[PBE0-D3(BJ)//ωB97X-D3(BJ)] the gas-phase dissociative electron attachment e⁻ + GaMe2(OSiMe3) → GaMe2⁻ + OSiMe3 (remark: not checked against measurements): thermodynamic threshold energy at 0 K = 3.79 eV
[r2SCAN-D4//ωB97X-D3(BJ)] gas-phase dissociative ionization e⁻ + InHMeCl → InHMe⁺ + Cl + 2 e⁻ (remark: not checked against measurements): thermodynamic threshold energy at 0 K = 10.55 eV
[PBE0-D3(BJ)//ωB97X-D3(BJ)] gas-phase dissociative ionization e⁻ + RuCpH → RuCp + H⁺ + 2 e⁻ (remark: not checked against measurements): thermodynamic threshold energy at 0 K = 16.71 eV
[PBE0-D3(BJ)//ωB97X-D3(BJ)] gas-phase dissociative ionization e⁻ + Te(tBu) → Te⁺ + tBu + 2 e⁻ (remark: not checked against measurements): thermodynamic threshold energy at 0 K = 10.94 eV
[r2SCAN-D4//ωB97X-D3(BJ)] Ru(C₂H₄)(CO)₂⁻ formation from gaseous Ru(C₂H₄)(CO)₃ by electron-induced dipolar dissociation with loss of CO⁺ (remark: not checked against measurements): thermodynamic threshold energy at 0 K = 14.02 eV
[ωB97M-V//ωB97X-D3(BJ)] gas-phase dissociative electron attachment e⁻ + ZnMe(SiH3) → Zn(SiH3) + CH3⁻ (remark: not checked against measurements): thermodynamic threshold energy at 0 K = 3.00 eV
[ωB97M-V//ωB97X-D3(BJ)] gas-phase dissociative ionization e⁻ + Mo(MeCp)(CO) → Mo(CO) + MeCp⁺ + 2 e⁻ (remark: not checked against measurements; a ground state's spin is unsure): thermodynamic threshold energy at 0 K = 12.09 eV
[CCSD(T)//ωB97X-D3(BJ)] O⁻ formation via the gas-phase ion-pair process SiO + e → O⁻ + Si⁺ + e (remark: not checked against measurements): thermodynamic threshold energy at 0 K = 14.84 eV
[CCSD(T)//ωB97X-D3(BJ)] dissociative ionization of gas-phase GeBr₃I by electron impact to give GeBr₃⁺ + I + 2e⁻ (remark: not checked against measurements): thermodynamic threshold energy at 0 K = 10.47 eV
[r2SCAN-D4//ωB97X-D3(BJ)] the gas-phase dissociative ionization e⁻ + (CF3)2C=CH2 → (CF3)2CCH⁺ + H + 2 e⁻, parent molecule: hexafluoroisobutene: thermodynamic threshold energy at 0 K = 14.27 eV
[r2SCAN-D4//ωB97X-D3(BJ)] gas-phase OH⁺ formation via e⁻ + CoF(OH) → CoF + OH⁺ + 2e⁻ (remark: not checked against measurements; a ground state's spin is unsure): thermodynamic threshold energy at 0 K = 17.30 eV
[ωB97M-V//ωB97X-D3(BJ)] the gas-phase ion-pair formation e⁻ + InCl2(OCH2CF3) → InCl(OCH2CF3)⁺ + Cl⁻ + e⁻ (remark: not checked against measurements): thermodynamic threshold energy at 0 K = 7.86 eV